Calculated properties

Compound	Space group	System	Theory	Remark	¹⁷⁷Hf isotropic hyperfine parameter a_iso [MHz]	¹⁷⁷Hf dipolar HFC A_dip (A∥ = A_iso + 2A_dip) [MHz]
monoclinic HfO2	P21/c	Ca on Hf's site next to Ta on Hf's site, charge 0, spin 1/2, about C1 symmetry, nucleus: Hf with 7 O at 2.03 to 2.23 Å, 3.2 Å from the atom with the most spin	DD-PBE0 on HSE06 geometries	this charge is never the stable one; the isotropic part lacks core polarization	-5.99	-0.24